DFT results

| Crystal | expt. | Functional | Remark | Result |
|---|---|---|---|---|
| cubic YRh2(111) contact on hexagonal MgMoN2(0001) | - | r²SCAN+rVV10 with HSE06 band edges | this method failed a lab check: a barrier's change between two metals on one substrate | φBn 1.05 eV; φBp 0.225 eV |
| orthorhombic PtGe2(010) contact on monoclinic Al2O3(100) | - | r²SCAN+rVV10 with HSE06 band edges | this method failed a lab check: a barrier's change between two metals on one substrate | φBn 2.00 eV; φBp 4.63 eV |
| tetragonal FePt(001) contact on cubic BeS(110) | - | r²SCAN+rVV10 with HSE06 band edges | this method failed a lab check: a barrier's change between two metals on one substrate | φBn 1.49 eV; φBp 2.59 eV |
| hexagonal Hf(10-10) contact on orthorhombic Cu2CdSiSe4(010), coincidence cell 4 | - | r²SCAN+rVV10 with HSE06 band edges | this method failed a lab check: a barrier's change between two metals on one substrate | φBn 0.471 eV; φBp 1.10 eV |
| cubic HoAs(100) contact on tetragonal InGaP2(001) [zincblende (100)], coincidence cell 4 | - | r²SCAN+rVV10 with HSE06 band edges | this method failed a lab check: a barrier's change between two metals on one substrate; 4f levels left out | φBn 1.10 eV; φBp 0.682 eV |
| Ga2AsSb(110)–In interface | - | r²SCAN with HSE06 band edges | this method failed a lab check: a barrier's change between two contacts on one III–V crystal; this method failed a lab check: a barrier's change between two nitrides or other such compounds on Si or Ge | φBn 0.332 eV; φBp 0.0798 eV |
| Ge(111)–Nb5Si3 interface | - | r²SCAN with HSE06 band edges | - | φBn 0.606 eV; φBp 0.0469 eV |
| GaN/amorphous Al0.7B0.3O1.5 interface | - | r²SCAN with hybrid band edges | a learned potential made the glass; this method failed a lab check: barrier for electrons | conduction band discontinuity (Al0.7B0.3O1.5 relative to GaN) 3.35 eV |
| GaAs(110)–Tb interface | Tb on GaAs: Schottky barrier for electrons 0.75 eV (film, 1e+16 carriers per cm³, MOCVD-grown GaAs, metal deposited in UHV, I-V) | r²SCAN with HSE06 band edges | this method failed a lab check: a barrier's change between two contacts on one III–V crystal; this method failed a lab check: a barrier's change between two nitrides or other such compounds on Si or Ge; 4f levels left out | φBn 0.461 eV; φBp 0.764 eV |
| hexagonal AuSn(10-11) contact on cubic MgO(100) | - | r²SCAN+rVV10 with HSE06 band edges | this method failed a lab check: a barrier's change between two metals on one substrate | φBn 4.05 eV; φBp 2.65 eV |
| BP(001)–Ho interface | - | r²SCAN with HSE06 band edges | this method failed a lab check: a barrier's change between two contacts on one III–V crystal; this method failed a lab check: a barrier's change between two nitrides or other such compounds on Si or Ge; 4f levels left out | φBn 0.735 eV; φBp 1.21 eV |
| rhombohedral NiS(02-21) contact on cubic InSb(110) | - | r²SCAN+rVV10 with HSE06 band edges | this method failed a lab check: a barrier's change between two metals on one substrate | φBn -0.121 eV; φBp 0.210 eV |
| tetragonal NbP(101) contact on hexagonal CaIn2P2(0001), coincidence cell 2 | - | r²SCAN+rVV10 with HSE06 band edges | this method failed a lab check: a barrier's change between two metals on one substrate | φBn 1.19 eV; φBp -0.0503 eV |
| Cr(110) on a ZnTiO3(0001) (ilmenite structure) substrate | - | r²SCAN+rVV10 with HSE06 band edges | - | φBn 1.02 eV |
| Fm-3m Ir(100) on F-43m CdS(110), fit 4 | - | r²SCAN+rVV10 with HSE06 band edges | this method failed a lab check: a barrier's change between two metals on one substrate | φBn 0.435 eV; φBp 1.68 eV |
| AlAs(001)–TiN interface | - | r²SCAN with HSE06 band edges | this method failed a lab check: a barrier's change between two contacts on one III–V crystal; this method failed a lab check: a barrier's change between two nitrides or other such compounds on Si or Ge | φBn 1.12 eV; φBp 0.872 eV |
| orthorhombic Hf3AlN(001) contact on cubic ZnSe(110) | - | r²SCAN+rVV10 with HSE06 band edges | this method failed a lab check: a barrier's change between two metals on one substrate | φBn 0.532 eV; φBp 1.81 eV |
| Ag(001) on an YTaO4(010) (M′-fergusonite structure) substrate | - | r²SCAN+rVV10 with HSE06 band edges | - | φBn 0.974 eV |
| P4/mmm TaRu(110) on R-3m Al4C3(0001) | - | r²SCAN+rVV10 with HSE06 band edges | this method failed a lab check: a barrier's change between two metals on one substrate | φBn 0.408 eV; φBp 1.73 eV |
| 4H-SiC/amorphous Al0.8Hf0.2O1.6 interface | - | r²SCAN with hybrid band edges | a learned potential made the glass; this method failed a lab check: barrier for electrons | conduction band discontinuity (Al0.8Hf0.2O1.6 relative to 4H-SiC) 1.22 eV |
| AlGaSb2(110)–Al interface | - | r²SCAN with HSE06 band edges | this method failed a lab check: a barrier's change between two contacts on one III–V crystal; this method failed a lab check: a barrier's change between two nitrides or other such compounds on Si or Ge | φBn 0.474 eV; φBp 0.374 eV |
| tetragonal Sn(110) contact on cubic BN(110) | - | r²SCAN+rVV10 with HSE06 band edges | this method failed a lab check: a barrier's change between two metals on one substrate | φBn 2.74 eV; φBp 3.06 eV |
| cubic Na(110) contact on orthorhombic BiInO3(010) | - | r²SCAN+rVV10 with HSE06 band edges | this method failed a lab check: a barrier's change between two metals on one substrate | φBn 1.22 eV; φBp 2.62 eV |
| cubic Al(110) contact on monoclinic La2Si2O7(011), coincidence cell 3 | - | r²SCAN+rVV10 with HSE06 band edges | this method failed a lab check: a barrier's change between two metals on one substrate | φBn 3.24 eV; φBp 3.71 eV |